{"compound": "the reaction Ru(CH3)Cp(CO)2* → RuCp(CO)2* + CH3* on Ru(0001) precovered with 10.1 O per nm²", "system": "1.59 nm² cell", "method": "optB88-vdW//rev-vdW-DF2", "remark": "the same calculation in rev-vdW-DF2 missed its lab check on clean surfaces' barriers; any barrier to entering the layer is left out", "energy of the transition state relative to the gas-phase reactant [eV]": -0.31}
{"compound": "HfO2(-111) (monoclinic, hydroxylated, 2.3 terminal OH nm⁻² + 2.3 bridging OH nm⁻²)", "system": "C atom (bonded to 4 C) of intact adsorbed dicobalt hexacarbonyl tert-butylacetylene, coverage 0.76 per nm²", "method": "r2SCAN+rVV10", "shortest bond length C-C [Å]": 1.50, "longest bond length C-C [Å]": 1.54, "height above the adsorbate-free surface's top heavy atom [Å]": 4.6}
{"compound": "amorphous In-Ga-Zn-O (In:Ga:Zn = 1:2:1)", "system": "Ga atom (neighbours O at 1.80, 1.85 and 1.86 Å; H at 1.58 Å; nearest metal Zn at 2.98 Å; 1.58 Å from the defect) at an O vacancy with one H 2.4 Å away (charge -1; as H on metal; the missing O was bonded to 3 Ga; the metals nearest to the vacant site are Ga at 1.4 Å, Zn at 2.0 Å, Ga at 2.3 Å, Zn at 3.0 Å and Ga at 3.2 Å)", "method": "HSE06 ΔSCF on r2SCAN geometries", "remark": "not checked against measurements; a learned potential made the glass; metals trap two of the electrons, and in HSE06 such forms are almost never as stable as charge +1; without the cell's charged background, about 0.2 eV higher per unit of positive charge", "core-level Ga 2p binding-energy shift (relative to its element's mean in the defect-free film) [eV]": -0.24}
{"compound": "reaction Ir(MeCp)(cod)(g) + 9/2 CH3OH(g) → Ir(s) + 7 C2H4(g) + 9/2 HCHO(g)", "system": "cod: 1,5-cyclooctadiene", "method": "r2SCAN+rVV10//rev-vdW-DF2", "remark": "this method missed its lab check, putting depositions too far uphill", "electronic reaction energy [eV]": 7.71, "reaction free energy with each gas at 1 bar (200 °C) [eV]": 1.97, "reaction free energy with each gas at 1 bar (300 °C) [eV]": 0.95, "reaction free energy with each gas at 1 bar (400 °C) [eV]": -0.06}
{"compound": "ZrSiO4", "space_group": "I41/amd", "system": "vacancy of O, charge +1, spin 1/2, about Cs symmetry, nucleus: O with 1 Si at 1.61 Å and 2 Zr at 2.15 to 2.30 Å, 1.61 Å from the atom with the most spin, mean of 2 alike", "method": "DFT-HSE06", "remark": "this charge is never the stable one", "principal ¹⁷O hyperfine value (smallest in size) [MHz]": -20.0, "principal ¹⁷O hyperfine value (middle in size) [MHz]": -20.5, "principal ¹⁷O hyperfine value (largest in size) [MHz]": -47.4, "core-polarization part of the isotropic ¹⁷O hyperfine coupling [MHz]": 6.94}
{"compound": "(Sc, F) co-substituted perovskite BaTiO3 (1 Sc on Ti sites and 1 F on O sites per 8 formula units)", "system": "lowest arrangement found, stress-free, space group Cm, pseudocubic axes a ≤ b ≤ c", "method": "DFT (LDA)", "remark": "the same calculation in r2SCAN+rVV10 missed its lab check; the cell is polar, so this may be a frozen ferroelectric's response", "soft-mode frequency along a [cm-1]": 136, "soft-mode frequency along b [cm-1]": 136, "soft-mode frequency along c [cm-1]": 150, "soft-mode share of the ionic permittivity along a": 0.38, "soft-mode share of the ionic permittivity along b": 0.38, "soft-mode share of the ionic permittivity along c": 0.13}
{"compound": "the aqueous conversion of [Sb(C2H3O2)2(OH)(H2O)] (seesaw, singlet, ligand bound by 2 carboxyl O) to [Sb(C2H3O2)2(OH)] (seesaw, singlet, ligand bound by 3 carboxyl O)", "system": "balanced by liquid water; ligand, in any protonation state: acetate", "method": "ωB97M-V/SMD//B3LYP-D4 with no outer waters", "remark": "not checked against measurements", "standard Gibbs energy change at 25 °C [kJ/mol]": -17.8}
{"compound": "Ta(CH3O)5(NH2)* → Ta(CH3O)4(NH2)* + CH3O* on the N-terminated ε-TaN(10-11) surface", "method": "rev-vdW-DF2", "remark": "this method puts whole depositions too far uphill; a bond is so stretched that an adsorbate may be little more than its pieces", "reaction energy (each species adsorbed separately) [eV]": -2.09}
{"compound": "Au", "space_group": "Fm-3m, No. 225", "system": "freestanding 1.19 nm (111) film, 5 atomic layers, with 6.8 H atoms/nm² adsorbed in an ordered layer on the top face, 300 K, current along [10-1], by projection on atomic spheres", "method": "DFT-r2SCAN", "remark": "the adsorbed layer is unstable against desorbing as molecules", "share of the ballistic conductance (on the adsorbed H) [%]": 1.0, "share of the ballistic conductance (layer 1 from the top) [%]": 18.7, "share of the ballistic conductance (layer 2 from the top) [%]": 19.4, "share of the ballistic conductance (layer 3 from the top) [%]": 19.8, "share of the ballistic conductance (layer 4 from the top) [%]": 19.7, "share of the ballistic conductance (layer 5 from the top) [%]": 21.5}
{"compound": "Si–N bond scission by aqueous HF/H3PO4 in the SiN_x model cluster Si(NHSiH3)(NH2)2-NHSiH3", "system": "3 further explicit waters, etchant at 1 mol/L, its parts already together, associative path", "method": "ωB97M-V/SMD//B3LYP-D4", "remark": "this method missed its lab check; probably overstates the barrier, as another protonated group would leave first; ωB97M-V's Si-N barriers are far below those from measured etch rates", "gas-phase electronic part of the Gibbs energy barrier at 25 °C [kJ/mol]": 3.0, "continuum solvation part of the Gibbs energy barrier at 25 °C [kJ/mol]": 36.3, "zero-point part of the Gibbs energy barrier at 25 °C [kJ/mol]": -5.7, "thermal enthalpy part of the Gibbs energy barrier at 25 °C [kJ/mol]": 3.1, "entropic (-TΔS) part of the Gibbs energy barrier at 25 °C [kJ/mol]": -6.3}
{"compound": "α-cristobalite SiO2(101) surface with 4.9 single silanols/nm²", "system": "etch step (*O)2SiCl2 + HCl(g) + H2O(g) → (*O)SiCl3 + *OH + H2O(g) (HCl breaking the Si-O back bond, with H2O as the proton's relay; once the site has reacted with 1 HCl), 1.63 nm² cell", "method": "r2SCAN+rVV10", "change in the cell's outward dipole (after the step, with any gaseous product gone, from the surface before the step) [e Å]": 0.20}
{"compound": "reaction of [Ce(H2O)8]³⁺ with C3H6NO2⁻ in water to give [Ce(C3H6NO2)(H2O)7]²⁺ and H2O", "system": "ligand, in any protonation state: L-alaninate", "method": "ωB97M-V/SMD//B3LYP-D4 with no outer waters", "remark": "this method missed its lab check; the method's mean absolute error on like measurements is 9.3 log units", "log10 of the binding constant at 25 °C": 9.8, "standard Gibbs energy of reaction at 25 °C [kJ/mol]": -56.2}